ditungsten trinitride (space group P6_3/mmc, No. 194), sulfur replacing nitrogen (3-fold site), substitution level 1/24 / r²SCAN / density of electronic states g(E) within roughly 0.4 eV on either side of the Fermi level: 0.315 states/eV per atom
CsNaCd2Sb2 (space group C2/m, No. 12) / r²SCAN / mean atomic volume: 33 Å³/atom
BaSrCaRuO6 (space group F-43m, No. 216) / HSE06 (remark: not the ground state) / theoretical Eg: 0.0 eV
Sr2MgIn7 (space group P-4m2, No. 115), neutral interstitial argon, supercell of 30 atoms / BEEF-vdW / density of electronic states g(E) within roughly 0.4 eV on either side of the Fermi level: 0.309 states/eV per atom
Cd3Zn2S5 (space group C2, No. 5) / SCAN+rVV10 / theoretical widest DOS gap near the Fermi level EF: 1.771 eV / theoretical energy separation between the highest filled and lowest empty states: 1.771 eV
Sc4C3 (space group I-43d), Ag substituting for Sc, 1 in 16 / optB86b-vdW (remark: doubtful: it includes the strain energy of another functional's geometry) / energy of substitution: 3.8 eV
ScCoTiSi2 (space group C2/m, No. 12), neutral scandium on the titanium site, supercell of 30 atoms / PBEsol / density of electronic states g(E) within roughly 0.4 eV on either side of the Fermi level: 0.650 states/eV per atom
Gd2SCl4 (space group C2/c, No. 15), neutral sulfur on the chlorine site (next to 2 Gd), supercell of 28 atoms / PBEsol / net μ_spin per cell: 57 μB / highest spin moment of any atom: 6.936 μB
In2Te (space group Cmcm), (010) surface, 6.5 Å film / MS0 / work function Φ: 4.5 eV
monoclinic fergusonite lutetium niobate, selenium replacing oxygen (3-fold site), substitution level 1/16 / r2SCAN+D3(BJ)-ATM / energy of substitution: 5.7 eV
Cd5HgS3Se3 (space group P3m1, No. 156), neutral sulfur vacancy defect (site 3 of 3), supercell size: 36 atoms, reference: pure elements / TPSS (remark: doubtful: it includes the strain energy of another functional's geometry) / formation enthalpy: 2.5 eV
MoCrC2 (space group P6_3/mmc, No. 194), cobalt replacing chromium, Co doping level: 25% / TPSS / density of electronic states g(E) within roughly 0.4 eV on either side of the Fermi level: 0.573 states/eV per atom
Ba5Al5Sn (space group P-6m2, No. 187), bismuth replacing tin, substitution level 1/4 / r²SCAN / energy of substitution: -0.9 eV
BaMgPF (100) (space group P4/nmm, No. 129), 8.6 Å slab / HSE06 / theoretical Eg: 2.0 eV
MgCd2SSe2 (010) (space group Cmc2_1, No. 36), 3.6 Å slab / TASK / VBM depth below vacuum: 6.0 eV
SnGeSi10 (space group Pmm2, No. 25), phosphorus replacing silicon (site 8 of 10), substitution level 1/20 / rSCAN / theoretical widest DOS gap near the Fermi level EF: 0.344 eV / theoretical energy separation between the highest filled and lowest empty states: 0.000 eV